- Hf4CuZn (P4/mmm), (110) surface, 8.9 Å film: vdW-DF (remark: doubtful: it includes the strain energy of another functional's geometry) specific surface energy 1.98 J m-2
- scheelite-type LuVO4 (I41/a), (101) surface, 9.0 Å film: HSE06 specific surface energy 0.94 J m-2
- HfRhNiZn (I-4m2), (100) surface, 8.1 Å film: r²SCAN specific surface energy 2.10 J m-2
- NbNiTa(010) slab (Fddd, #70), 8.4 Å film: PBEsol specific surface energy 2.79 J m-2
- Ag<sub>2</sub>BaGe<sub>2</sub>(100) slab (I4/mmm, #139), 9.1 Å film: PET-OMat-S (machine-learned potential) specific surface energy 0.65 J m-2
- Al<sub>8</sub>Mo<sub>2</sub>W(100) slab (C2/m, #12), 9.0 Å film: BLYP (remark: doubtful: it includes the strain energy of another functional's geometry) specific surface energy 1.70 J m-2
- Sb<sub>3</sub>Sc<sub>2</sub>Y(100) slab (I4/mmm, #139), 8.4 Å film: HSE06 (remark: doubtful: it includes the strain energy of another functional's geometry) specific surface energy 1.05 J m-2
- Cl<sub>6</sub>CsMnV(11-20) slab (P312, #149), 12.6 Å film: WC (remark: doubtful: it includes the strain energy of another functional's geometry) specific surface energy 0.18 J m-2
- FeNb<sub>8</sub>(001) slab (Fmmm, #69), 20.5 Å film: PBEsol specific surface energy 2.49 J m-2
- Sr2Cu (I4/mmm), (101) surface, 11.0 Å film: r²SCAN+D3(BJ) specific surface energy 0.64 J m-2
- Al<sub>4</sub>CoNiRu<sub>2</sub>(100) slab (I4/mmm, #139), 6.2 Å film: HSE06 (remark: doubtful: it includes the strain energy of another functional's geometry) specific surface energy 2.30 J m-2
- Ti2TaNbN4 (I4/mmm), (100) surface, 4.3 Å film: HSE06 (remark: doubtful: it includes the strain energy of another functional's geometry) specific surface energy 1.30 J m-2
- NiP<sub>2</sub>Zr<sub>2</sub>(11-20) slab (P6<sub>3</sub>/mmc, #194), 5.6 Å film: N12 (remark: doubtful: it includes the strain energy of another functional's geometry) specific surface energy 2.15 J m-2
- Ag<sub>4</sub>AuPd(100) slab (C2/m, #12), 17.0 Å film: HSE12 (remark: doubtful: it includes the strain energy of another functional's geometry) specific surface energy 0.93 J m-2
- AuCu<sub>2</sub>Zn(110) slab (Pmm2, #25), 10.8 Å film: HSE12s (remark: doubtful: it includes the strain energy of another functional's geometry) specific surface energy 0.98 J m-2
- NaYTl2Cl6 (R-3), (11-20) surface, 11.3 Å film: LAK (remark: doubtful: it includes the strain energy of another functional's geometry) specific surface energy 0.34 J m-2